With RPBE, we obtain for a single Co adatom on Ru(0001) with In in a quarter of its top layer (remark: not checked against measurements; the added element's arrangement is assumed) an E$_{a}$ for hopping along the fast-diffusion direction of 0.959 eV and an E$_{exch}$, barrier for swapping with a top-layer atom of 1.460 eV.
With RPBE, we obtain for an isolated Co adatom on a pseudomorphic Nb monolayer on Mo(110) (remark: not checked against measurements; functionals disagree on its spin; the added element's arrangement is assumed) an E$_{a}$ for hopping along the fast-diffusion direction of 0.442 eV.
With RPBE, we obtain for a single Ru adatom on W(110) with 0.25 ML Ir substituted into the top layer (remark: not checked against measurements; the added element's arrangement is assumed) an E$_{a}$ for hopping along the fast-diffusion direction of 0.974 eV.
Calculations on a single Ru adatom on Cu(111) with 0.25 ML Ir substituted into the top layer with r2SCAN+rVV10 (remark: not checked against measurements; the added element's arrangement is assumed) yield an E$_{a}$ for hopping along the fast-diffusion direction of 0.623 eV and an E$_{exch}$, barrier for swapping with a top-layer atom of 1.156 eV.
Calculations on a Cu adatom on Ir(111) with r2SCAN+rVV10 (remark: this method missed its lab check on barriers) yield an E$_{a}$ for hopping along the fast-diffusion direction of 0.164 eV.
With r2SCAN+rVV10, we obtain for a single Cu adatom on Co(0001) with 0.25 ML Zn substituted into the top layer (remark: not checked against measurements; the added element's arrangement is assumed) an E$_{a}$ for hopping along the fast-diffusion direction of 0.368 eV.
Calculations on a single Cu adatom on Ta(110) with 0.25 ML Ga substituted into the top layer with r2SCAN+rVV10 (remark: not checked against measurements; a lower route may have been missed; the added element's arrangement is assumed) yield an E$_{a}$ for hopping along the fast-diffusion direction of 0.557 eV.